Simulation summary

At the GGA-PBEsol level, FePdAs2Se2 [P2_1] (at 10 GPa) shows a me* of 1.07 m0.
At the GGA-PBE level, LaLuAl2O6 [R32] shows a me* of 1.69 m0.
According to r²SCAN+rVV10, HfPtS4 [P2/m] has a me* of 0.43 m0.
According to GGA-PBE, LaLu5Al2O12 [Cm] has a me* of 0.39 m0.
According to r²SCAN, lanthanum tantalate [P2/c] (-0.5% uniaxial strain along [001]) has a me* of 1.60 m0.
According to GGA-PBEsol, Cd6Se5Te [R3] (+1% uniaxial strain along [0001]) has a me* of 0.05 m0.
At the GGA-PBEsol level, sodium germanate [Cmc2_1] shows a me* of 0.42 m0.
At the r²SCAN level, iron trigallide [P4_2/mnm] (on the lattice of OsGa3) (remark: doubtful) shows a me* of 1.81 m0.